According to B2GP-PLYP-D3(BJ)//ωB97X-D3(BJ), the gas-phase dissociation InH(NMe2)2 → InH(NMe2) + NMe2 (remark: not checked against measurements) has an energy required to break the bond at T = 0 K of 2.51 eV.

At the B2GP-PLYP-D3(BJ)//ωB97X-D3(BJ) level, the dissociation of NbF5 into NbF4 and F in the gas phase (remark: not checked against measurements) shows an energy required to break the bond at T = 0 K of 5.30 eV.

At the PBE0-D3(BJ)//ωB97X-D3(BJ) level, the gas-phase dissociation RuEt → Ru + C2H5 (remark: not checked against measurements; a species has a lower, rearranged form; an atom's spin-orbit lowering may be too small) shows an energy required to break the bond at T = 0 K of 2.05 eV.

According to B2GP-PLYP-D3(BJ)//ωB97X-D3(BJ), the gas-phase dissociation WCl5(NHMe2) → WCl5 + HNMe2 (remark: not checked against measurements) has an energy required to break the bond at T = 0 K of 1.44 eV.

According to PBE0-D3(BJ)//ωB97X-D3(BJ), the gas-phase dissociation ScCl2(SMe) → ScCl2 + SMe (remark: not checked against measurements) has an energy required to break the bond at T = 0 K of 3.74 eV.

At the CCSD(T)//ωB97X-D3(BJ) level, the gas-phase dissociation CuF2 → CuF + F (remark: not checked against measurements) shows an energy required to break the bond at T = 0 K of 3.79 eV.

At the r2SCAN-D4//ωB97X-D3(BJ) level, the gas-phase dissociation HfCl3(OtBu) → HfCl2(OtBu) + Cl (remark: not checked against measurements) shows an energy required to break the bond at T = 0 K of 5.31 eV.

At the r2SCAN-D4//ωB97X-D3(BJ) level, the gas-phase dissociation ZnCl(NMe2) → ZnCl + NMe2 (remark: not checked against measurements) shows an energy required to break the bond at T = 0 K of 2.61 eV.

According to B2GP-PLYP-D3(BJ)//ωB97X-D3(BJ), the gas-phase dissociation RhCp(CO)(NCMe) → RhCp(NCMe) + CO (NCMe: acetonitrile) (remark: not checked against measurements) has an energy required to break the bond at T = 0 K of 2.57 eV.

At the PBE0-D3(BJ)//ωB97X-D3(BJ) level, the gas-phase dissociation PtF3 → PtF2 + F (remark: not checked against measurements) shows an energy required to break the bond at T = 0 K of 2.26 eV.

According to CCSD(T)//ωB97X-D3(BJ), the gas-phase dissociation cyclohexene → C6H9 (SMILES [CH]1C=CCCC1) + H (remark: not checked against measurements) has an energy required to break the bond at T = 0 K of 3.57 eV.

At the CCSD(T)//ωB97X-D3(BJ) level, the gas-phase dissociation Si(NHSiMe3) → Si + NHSiMe3 (remark: not checked against measurements) shows an energy required to break the bond at T = 0 K of 4.60 eV.

According to B2GP-PLYP-D3(BJ)//ωB97X-D3(BJ), the dissociation of SiH2ClI into SiH2I and Cl in the gas phase (remark: not checked against measurements) has an energy required to break the bond at T = 0 K of 4.51 eV.

At the PBE0-D3(BJ)//ωB97X-D3(BJ) level, the dissociation of TaO2Cl into TaO2 and Cl in the gas phase (remark: not checked against measurements) shows an energy required to break the bond at T = 0 K of 4.51 eV.

According to CCSD(T)//ωB97X-D3(BJ), the gas-phase dissociation IrMeCl3 → IrCl3 + CH3 (remark: not checked against measurements) has an energy required to break the bond at T = 0 K of 2.26 eV.

According to PBE0-D3(BJ)//ωB97X-D3(BJ), the dissociation of gaseous Rh(CO)(NO) into Rh(CO) and NO (remark: not checked against measurements) has an energy required to break the bond at T = 0 K of 2.30 eV.

According to PBE0-D3(BJ)//ωB97X-D3(BJ), the dissociation of SiHFClBr into SiHFCl and Br in the gas phase (remark: not checked against measurements) has an energy required to break the bond at T = 0 K of 4.02 eV.

According to PBE0-D3(BJ)//ωB97X-D3(BJ), the dissociation of RuH2(CO)3 into RuH(CO)3 and H in the gas phase (remark: not checked against measurements) has an energy required to break the bond at T = 0 K of 2.80 eV.

At the r2SCAN-D4//ωB97X-D3(BJ) level, the gas-phase dissociation SiMe2(NC4H8) → SiMe2 + NC4H8 (ligand: pyrrolidino) (remark: not checked against measurements) shows an energy required to break the bond at T = 0 K of 2.94 eV.

At the PBE0-D3(BJ)//ωB97X-D3(BJ) level, the gas-phase dissociation GeMe2Br2 → GeMe2Br + Br (remark: not checked against measurements) shows an energy required to break the bond at T = 0 K of 3.61 eV.

According to r2SCAN-D4//ωB97X-D3(BJ), the gas-phase dissociation SiF3(OEt) → SiF2(OEt) + F (remark: not checked against measurements) has an energy required to break the bond at T = 0 K of 6.86 eV.

At the r2SCAN-D4//ωB97X-D3(BJ) level, the gas-phase dissociation SiCpCl2 → SiCpCl + Cl (remark: not checked against measurements) shows an energy required to break the bond at T = 0 K of 2.76 eV.

At the B2GP-PLYP-D3(BJ)//ωB97X-D3(BJ) level, the gas-phase dissociation AsH2(OtBu) → AsH(OtBu) + H (remark: not checked against measurements) shows an energy required to break the bond at T = 0 K of 2.81 eV.

At the CCSD(T)//ωB97X-D3(BJ) level, the dissociation of gaseous NiF(OH) into NiF and OH (remark: not checked against measurements) shows an energy required to break the bond at T = 0 K of 4.23 eV.

At the PBE0-D3(BJ)//ωB97X-D3(BJ) level, the dissociation of LuOCl into LuCl and O in the gas phase (remark: not checked against measurements) shows an energy required to break the bond at T = 0 K of 5.54 eV.

According to B2GP-PLYP-D3(BJ)//ωB97X-D3(BJ), the gas-phase dissociation SiH(OEt)3 → Si(OEt)3 + H (remark: not checked against measurements) has an energy required to break the bond at T = 0 K of 4.05 eV.

At the B2GP-PLYP-D3(BJ)//ωB97X-D3(BJ) level, the gas-phase dissociation BF3(py) → BF3 + pyridine (py: pyridine) (remark: not checked against measurements) shows an energy required to break the bond at T = 0 K of 0.98 eV.

According to ωB97M-V//ωB97X-D3(BJ), the gas-phase dissociation Ge(NH2)3 → Ge(NH2)2 + NH2 (remark: not checked against measurements) has an energy required to break the bond at T = 0 K of 1.39 eV.

According to ωB97M-V//ωB97X-D3(BJ), the gas-phase dissociation Ti(NMe2)(OH) → Ti(OH) + NMe2 (remark: not checked against measurements; unsure, as CCSD(T) disagrees; a ground state's spin is unsure) has an energy required to break the bond at T = 0 K of 3.54 eV.

At the B2GP-PLYP-D3(BJ)//ωB97X-D3(BJ) level, the gas-phase dissociation SnCl2(py) → SnCl2 + pyridine (py: pyridine) (remark: not checked against measurements) shows an energy required to break the bond at T = 0 K of 1.07 eV.

According to PBE0-D3(BJ)//ωB97X-D3(BJ), the dissociation of gaseous BH2(CF3) into BH2 and CF3 (remark: not checked against measurements) has an energy required to break the bond at T = 0 K of 4.22 eV.

According to CCSD(T)//ωB97X-D3(BJ), the dissociation of SnH3(CF3) into SnH2(CF3) and H in the gas phase (remark: not checked against measurements) has an energy required to break the bond at T = 0 K of 3.24 eV.